fluorinated monoclinic HfO2(-111) surface (18.3 F/nm²), C atom (bonded to 2 H, C and Al; one of 2 alike) of intact adsorbed AlEt3, coverage 0.76 per nm² | HSE06 ΔSCF on r²SCAN+rVV10 geometries (remark: its lab check passed, but had no case like this; the surface is metastable, as it has a lower form; partly dissociated, with a bond stretched by over 18%; a bond of the surface opens) | binding energy Eb of the carbon 1s level with respect to the vacuum level of the surface without adsorbates (calibrated to one measured line) 289.60 eV
cyclo[CH2CH2CH2CH2CHCH]* + * → cyclo[CH2CH2CH2CHCHCH]* + H* on Si/Ti-terminated TiSi2(131) in the C54 structure, Miller indices referred to axes with a < b < c | harmonic transition-state theory on optB88-vdW//rev-vdW-DF2 (remark: the same calculation in rev-vdW-DF2 missed its lab check on barriers) | log10 kf(200 °C) in s⁻¹ 10.1 | log10 kf(300 °C) in s⁻¹ 10.7 | log10 kf(400 °C) in s⁻¹ 11.1 | log₁₀(k_−1/s⁻¹), reverse step, per site with θ = 1 for each reacting adsorbate, T = 300 °C 9.6 | common logarithm of the reaction probability per molecule striking the surface from the gas at 300 °C 0.0
amorphous indium gallium zinc oxide with an atomic ratio of In:Ga:Zn = 1:4:1, O atom (bonded to 2 Ga and 1 Zn; 3.39 Å from the defect) at interstitial H (charge +1; as a hydroxyl; nearest metals Ga at 2.5 Å, Ga at 2.5 Å, Ga at 2.8 Å, Ga at 2.8 Å and In at 3.0 Å) | r2SCAN (remark: not checked against measurements; a learned potential made the glass; without the cell's charged background, about 0.2 eV higher per unit of positive charge; with the core hole its sign may differ) | O 1s binding energy shift in the initial-state approximation, relative to the O mean in the pristine film -0.76 eV | initial-state oxygen 1s core-electron binding energy minus that of the same atom without the defect 0.12 eV
monoclinic indium gallium zinc oxide (InGaZnO4) in No. 10, complex of interstitial H and a N dopant on an O site, with its cations ordered, on the O site with 2 Ga + 2 Zn neighbours at a mean 2.03 Å, net spin 1 μB at charge +1 and 0 μB at charge 0, in a metastable form at charge 0 | r2SCAN (remark: one charge is never the lowest (negative U); the pair isn't bound at some charges; this method missed its lab check) | charge-state transition level (1+/0) referenced to the VBM 0.58 eV | charge-state transition level (1+/0) under the CBM 1.22 eV
GaAs(110) surface carrying 17.7 adsorbed oxygen atoms per nm², with no adsorbates beforehand, reaction O(g) → O(surface), 1.35 nm² cell | rev-vdW-DF2//r²SCAN+rVV10 (remark: r2SCAN+rVV10 missed its lab check on metals; a rebuilt layer, which a real surface needn't reach) | average ΔE of reaction over the coverage range from zero to the present coverage -5.46 eV
Pd at the coincidence interface of Cu(111) with Ti(0001), one solute atom per 0.66 nm², matched at 4:3 surface cells, rotated by 30°, Ti strained by -0.6% and -0.6% | RPBE (remark: the same calculation in r2SCAN missed its lab check; an idealized interface, with no sites tried inside the Ti; the conductor would break within itself first) | Δ(2γ_int) per solute atom in the Rice-Wang model, solute on the Cu fracture surface (negative = embrittling) 0.23 eV
Mg_4 adsorbed on TMS-functionalized α-cristobalite SiO2(101) (2.4 O-TMS and 2.4 OH groups per nm²), unreacted with the surface | HSE06+D3(BJ)//r²SCAN+rVV10 (remark: the same calculation in r2SCAN+rVV10 missed its lab check; the flat form isn't level) | E_upright/heaped − E_flat -0.45 eV
non-crystalline Ga2O3, O atom (bonded to 3 Ga; 3.93 Å from the defect) at an O vacancy (charge 0; the missing O was bonded to 3 Ga; nearest metals Ga at 1.4 Å, Ga at 1.6 Å, Ga at 2.3 Å, Ga at 3.1 Å and Ga at 3.6 Å) | r2SCAN (remark: such values missed their lab check; a learned potential made the glass) | C_Q (e²qQ/h) of ¹⁷O 5.45 MHz | electric-field-gradient (EFG) asymmetry η 0.70
freestanding (010)-oriented ZrO2 thin film 2 cation layers thick, cut from the ferroelectric orthorhombic Pca2_1 phase, polar axis c, bare | r²SCAN+rVV10 (remark: not checked against measurements; it may have no barrier to the lower form; only metastable) | average bond length of 4-fold coordinated surface O 2.20 Å | mean net Bader charge of surface O coordinated to 4 metal atoms -1.35 e
the reaction Sc(MeCp)3* → Sc(MeCp)2* + (MeCp)* on Al/Sc-terminated Al3Sc(111) precovered with 3.4 C2H5 per nm², 2.03 nm² cell | optB88-vdW//rev-vdW-DF2 (remark: the same calculation in rev-vdW-DF2 missed its lab check on clean surfaces' barriers; the barrier may be too high, as the path starts above the reactants' lowest state; only an estimate, as no saddle converged) | transition-state energy relative to the gas-phase reactant 0.33 eV
gaseous Mo(acac)2, name: bis(acetylacetonato)molybdenum | G0W0@ωB97X-D3(BJ)//ωB97X-D3(BJ) (remark: not checked against measurements) | vertical ionization energy from occupied level 7 (counted from the HOMO, degenerate levels as one) 10.3 eV | vertical ionization energy from occupied level 8 (counted from the HOMO, degenerate levels as one) 10.5 eV | vertical ionization energy from occupied level 9 (counted from the HOMO, degenerate levels as one) 11.2 eV | vertical ionization energy from occupied level 10 (counted from the HOMO, degenerate levels as one) 11.6 eV | vertical ionization energy from occupied level 11 (counted from the HOMO, degenerate levels as one) 12.3 eV | vertical ionization energy from occupied level 12 (counted from the HOMO, degenerate levels as one) 12.6 eV
Ru(EtCp)2 adsorbed on bare θ-TaN(0001), ending in Ta, coverage 1.12 per nm², intact | r²SCAN+rVV10 (remark: the program warned about an electronic state; partly dissociated, with a bond stretched by over 18%; the surface is metastable, as it has a lower form) | largest change in Ru-C bond length on adsorption 2.382 Å | largest adsorption-induced change in C-C bond length 0.140 Å | largest change in C-H bond length on adsorption 0.043 Å
a-Si3N4 (NH2 areal density = 4.3 nm⁻², NH areal density = 4.3 nm⁻²), etch step (*N)2(*NH)SiF + HF(g) → (*N)(*NH)SiF2 + *NH (HF breaking the Si-N back bond (to *N)), at the Si that starts bonded to F at 1.61, N at 1.70, N at 1.78 and N at 1.82 Å, whose 1.78 Å bond breaks, 1.16 nm² cell | transition-state theory on HSE06-D3(BJ)//r²SCAN+rVV10 (remark: r2SCAN+rVV10 missed its lab check on barriers; a higher saddle may lie on the way; its edge-sharing tetrahedra may be unusually reactive; one patch of a glass that a learned potential made; one site of one small amorphous model; the surface is metastable, as it has a lower form) | log10(r/s⁻¹) for barrier crossing per vacant site from the gas at 1 Torr and 250 °C -5.7 | log10(r/s⁻¹) for barrier crossing per vacant site from the gas at 1 Torr and 600 °C -2.6
h-boron nitride, complex of an O dopant on a N site and antisite B on the N sublattice, at the measured lattice, charge 0, spin 1/2, about C1 symmetry | PBEsol on HSE06 geometries | total boron spin population 0.81 electrons | total nitrogen spin population 0.18 electrons | total oxygen spin population 0.01 electrons
Si3H8(ad) → SiH3SiHSiH3(ad) + H(ad) on Co/Si-terminated CoSi(100) precovered with CH2CHCH2 at 3.4 × 10¹⁴ cm⁻², 1.17 nm² cell | rev-vdW-DF2 (remark: not checked against measurements; the layer rearranges into a higher form than its reference, and a lower one may exist; it may split as it lands) | ΔE_rxn (species adsorbed separately) 0.14 eV
AlCl2F* → AlCl2* + F* on the Al-terminated Ni2Al3(10-11) surface | RPBE//rev-vdW-DF2 (remark: this method puts whole depositions too far uphill) | ΔE_rxn (species adsorbed separately) 0.22 eV